{"compound": "Mo(110), with half a layer of O in threefold hollows (2×1)", "system": "surface Mo atom (bonded to 2 O and 10 Mo, and to C of the adsorbate; 1.1 Å below the adsorbate-free surface's top heavy atom) beside intact adsorbed HfCp2Me2, coverage 0.89 per nm²", "method": "r2SCAN+rVV10", "remark": "at best metastable, as a reacted form is lower", "shortest bond length Mo-O [Å]": 2.05, "longest bond length Mo-O [Å]": 2.09, "shortest bond length Mo-Mo [Å]": 2.58, "longest bond length Mo-Mo [Å]": 3.18, "bond length Mo-C (to the adsorbate) [Å]": 2.57}
{"compound": "pristine RuAl(110)", "system": "Mo atom (bonded to 2 O and 2 Cl, and to 2 Ru and Al of the surface) of intact adsorbed MoO2Cl2, coverage 1.00 per nm²", "method": "r2SCAN+rVV10", "remark": "partly dissociated, with a bond stretched by over 18%; at best metastable, as a reacted form is lower", "shortest bond length Mo-O [Å]": 1.67, "longest bond length Mo-O [Å]": 1.95, "shortest bond length Mo-Cl [Å]": 2.40, "longest bond length Mo-Cl [Å]": 2.78, "shortest bond length Mo-Ru (to the surface) [Å]": 2.50, "longest bond length Mo-Ru (to the surface) [Å]": 2.73}
{"compound": "adsorbate-free Co (0001) facet", "system": "Mo atom (bonded to 2 O and 2 Cl, and to Co of the surface) of intact adsorbed MoO2Cl2, coverage 1.19 per nm²", "method": "r2SCAN+rVV10", "remark": "partly dissociated, with a bond stretched by over 18%; at best metastable, as a reacted form is lower", "shortest bond length Mo-O [Å]": 1.75, "longest bond length Mo-O [Å]": 1.91, "shortest bond length Mo-Cl [Å]": 2.30, "longest bond length Mo-Cl [Å]": 2.66, "bond length Mo-Co (to the surface) [Å]": 2.36, "height above the adsorbate-free surface's top heavy atom [Å]": 2.0}
{"compound": "ZnO(0001) (wurtzite, hydroxylated, 5.6 bridging OH/nm²)", "system": "Mo atom (in ClMoO2; bonded to 2 O and Cl, and to 2 O of the surface) of the adsorbed product of the step O-H* + MoO2Cl2 → O-MoO2Cl* + HCl, coverage 0.92 per nm²", "method": "r2SCAN+rVV10", "remark": "the slab has an unscreened polarization field; the product may have lower forms", "shortest bond length Mo-O [Å]": 1.69, "longest bond length Mo-O [Å]": 1.78, "bond length Mo-Cl [Å]": 2.62, "shortest bond length Mo-O (to the surface) [Å]": 1.78, "longest bond length Mo-O (to the surface) [Å]": 2.04, "height above the adsorbate-free surface's top heavy atom [Å]": 1.3}